SnGeO4 (P-421m), (100) surface, 4.6 Å film
functional: PBEsol
ionization energy: 8.42 eV

ordered Ge0.75Si0.25(11-20) slab (P3m1, no. 156), 9.9 Å film, hydrogen-capped
functional: HSE06
ionization energy: 4.92 eV

AgInS2 (AIS) (R-3m, no. 166), (11-20) surface, 7.6 Å film
functional: PBE
ionization energy: 6.41 eV

YAlO3 (yttrium orthoaluminate) (R-3c, no. 167), (11-20) surface, 5.3 Å film
functional: PBEsol
ionization energy: 6.39 eV

LaAgOS (lanthanum silver oxysulfide) (P4/nmm, no. 129), (100) surface, 16.4 Å film
functional: PBE+D3(BJ)
ionization energy: 4.01 eV

magnesium tin arsenide (MgSnAs2), (11-20) thin film, about 9 Å thick (on the ordered crystal's own axes), with Sb for the outermost As
functional: PBE
ionization energy: 4.93 eV

AgTlTe (Pnma), (010) surface, 9.7 Å film
functional: r²SCAN
ionization energy: 4.66 eV

Ga2Al2GeO8(001) slab (C2/m, no. 12), 15.2 Å film
functional: WC
ionization energy: 6.76 eV

hafnium zirconium sulfide (Hf2ZrS6) (R-3, no. 148), two-dimensional (2D) nanosheet, 1 layer
functional: LDA
ionization energy: 6.43 eV

TiGeO4 (Cmmm), (100) surface, 9.6 Å film
functional: PBEsol
ionization energy: 7.48 eV

YScAlN3 (P3m1), (11-20) surface, 9.5 Å film
functional: PBE
ionization energy: 2.91 eV

ordered GaP0.5As0.5(110) slab (Pmc21, no. 26), 10.3 Å film
functional: RPBE
ionization energy: 4.94 eV